Compound; Case; Functional; Remark; s-orbital spin population in the atom's PAW sphere [electrons]; α minus β p-electron population in the atom's PAW sphere [electrons]; Atomic d spin population ρd within the PAW radius [electrons]
InGaZnO4 (amorphous, low density, 5.53 g/cm³); "In atom (neighbours O at 2.08, 2.09, 2.10, 2.11 and 2.23 Å; nearest metal Zn at 3.12 Å; 4.37 Å from the defect) at an O vacancy holding one H (charge 0; as H on metal; the missing O was bonded to 3 In and 1 Ga; nearest metals Ga at 1.9 Å, In at 2.6 Å, In at 2.6 Å, In at 3.2 Å and Ga at 3.2 Å)"; LAK on r2SCAN geometries; "a learned potential made the glass; this form is never the stable one in HSE06"; 0.001; 0.001; 0.001